Calculated properties

r2SCAN gives an O atom (bonded to 3 In and 1 Zn; 2.78 Å from the defect) at an O vacancy (charge +2; the missing O was bonded to 2 In, 1 Ga and 1 Zn; nearest metals In at 2.3 Å, In at 2.6 Å, Zn at 2.7 Å, Ga at 2.7 Å and In at 3.4 Å) in In-Ga-Zn oxide (amorphous, 2:3:1 metal atomic ratio) (remark: such values missed their lab check; a learned potential made the glass) a quadrupole coupling C_Q of ¹⁷O of -4.57 MHz and a field-gradient asymmetry η of 0.61. r²SCAN+rVV10//rev-vdW-DF2 predicts that an adlayer of chd on Al/Ru-terminated RuAl(110) (1.01 nm² cell, chd: 1,3-cyclohexadiene) (remark: not checked against measurements; the slab's lower magnetic state isn't used) has a mean adsorption energy per adsorbate (negative if bound) (1.0 per nm²) of -2.31 eV, a mean adsorption energy per adsorbate (negative if bound) (2.0 per nm²) of -2.39 eV, a mean adsorption energy per adsorbate (negative if bound) (3.0 per nm²) of -2.02 eV and a mean adsorption energy per adsorbate (negative if bound) (3.9 per nm²) of -1.57 eV. r²SCAN + transition-state theory with a kT/h prefactor predicts that an O vacancy near the interface of Al2O3 on As-terminated GaAs(001) (5.9 Å into the amorphous Al2O3 from interface 1, the upper As-terminated (001) face of GaAs against Al2O3, total charge +1, reaction: H in the O vacancy → the vacancy + H on a nearby anion) (remark: one path at one site in one model; may include a change elsewhere in the stack; not checked against measurements) has a log10 of the zero-point-corrected forward rate per second (at 125 °C) of -20.2 and a log10 of the zero-point-corrected forward rate per second (at 400 °C) of -6.5. DD-r²SCAN predicts that interstitial B in α-quartz SiO2 (space group P3221) (net spin 1 μB at charge +2 and 0 μB at charge +1, in a metastable form at charge +2) (remark: one charge is never the lowest (negative U); such values missed their lab check) has a vertical emission energy if radiative (electron capture at charge +2) of 5.11 eV, a vertical photoionization energy (electron release from charge +1) of 9.79 eV, a vertical emission energy if radiative (hole capture at charge +1) of 0.79 eV and a vertical photoionization energy (hole release from charge +2) of 5.48 eV. r2SCAN gives an O atom (bonded to 3 Ga; 2.82 Å from the defect) at interstitial H (charge -1; as H on metal; nearest metals Ga at 1.6 Å, Ga at 2.0 Å, Ga at 2.5 Å, Ga at 3.1 Å and Zn at 3.4 Å) in a-GaZnO (Ga:Zn = 2:1) (remark: not checked against measurements; a learned potential made the glass; usually not the lowest form at this charge; without the cell's charged background, about 0.2 eV higher per unit of positive charge; with the core hole its sign may differ) an initial-state O 1s binding-energy shift (relative to its element's mean in the defect-free film) of 1.01 eV and an initial-state O 1s binding-energy shift (relative to the same atom without the defect) of -0.06 eV. PBEsol on HSE06 geometries predicts that Ti incorporated on the Hf sublattice adjacent to an interstitial H atom (Ti(Hf)–H(i)) in ferroelectric orthorhombic HfO2 (charge 0, spin 1/2, about C1 symmetry, nucleus: Ti with 7 O at 2.08 to 2.34 Å and 1 H at 2.30 Å, part of the defect and with the most spin) (remark: not checked against measurements; the electron may be partly the host's own) has a quadrupole coupling eQVzz/h of ⁴⁷Ti of 50.2 MHz. rev-vdW-DF2 gives the band of the up-and-down vibration of H bonded to three Ru (mixed with the in-plane vibration of H bonded to three Ru; one mode per cell) at the reacting site after the step BH3 → BH2* + H* on bare Ru(0001) (1.0 nm² cell) (remark: not checked against measurements; the product may have lower forms) an infrared intensity (per cell, field normal to the surface) of 0.0 km/mol. optB88-vdW//rev-vdW-DF2 gives CH3OH* → CH3O* + H* on the Si/Ti-terminated C54-TiSi2(131) surface (lattice parameters a < b < c) (remark: the same calculation in rev-vdW-DF2 missed its lab check) an activation barrier from the adsorbed reactant of 0.47 eV and an energy of the transition state relative to the gas-phase reactant of -0.90 eV. harmonic transition-state theory on RPBE//rev-vdW-DF2 predicts that the Ir(111) surface step CH3CH2I(a) → C2H5(a) + I(a) (1.9 MeCp/nm² preadsorbed) (surface cell area 1.61 nm²) (remark: further bonds break past the saddle) has a log10 of the backward rate constant in s⁻¹ (300 °C, per site at unit coverages) of 0.2. transition-state theory on HSE06-D3(BJ)//r²SCAN+rVV10 with a CCSD(T) cluster correction gives the reaction NH2(g) + H* → NH3(g) (abstraction by a radical) at a surface C atom on H-terminated diamond(110) (1.07 nm² surface cell) (remark: r2SCAN+rVV10 missed its lab check on barriers) a log10 of the rate of crossing the barrier in s⁻¹ (from the gas at 1 Torr, per free site, 700 °C) of 2.4, a log10 of the rate of crossing the barrier in s⁻¹ (from the gas at 1 Torr, per free site, 900 °C) of 2.7 and a log10 of the rate of crossing the barrier in s⁻¹ (from the gas at 1 Torr, per free site, 1100 °C) of 2.9. r²SCAN on HSE06 geometries predicts that Ag on Ti's site in rutile TiO2 (space group P42/mnm) (charge -2, spin 1/2, about C2h symmetry, nucleus: Ti with 6 O at 1.85 to 2.00 Å, 3.58 Å from the atom with the most spin, mean of 4 alike) (remark: hardly checked against measurements for such a metal; in a test radical the isotropic part was over 25% off the all-electron value) has an isotropic ⁴⁷Ti hyperfine coupling a of 0.08 MHz and an axial ⁴⁷Ti hyperfine coupling b (A∥ = a + 2b) of -0.23 MHz. optB88-vdW//rev-vdW-DF2 gives the reaction Hf(MeCp)2(NH2)* → Hf(MeCp)2(NH)* + H* on Hf/N-terminated HfN(100) (remark: this method puts whole depositions too far uphill; an adsorbate's ring lies on the surface, and has nearly left its metal) a reaction energy (each species adsorbed separately) of -0.77 eV.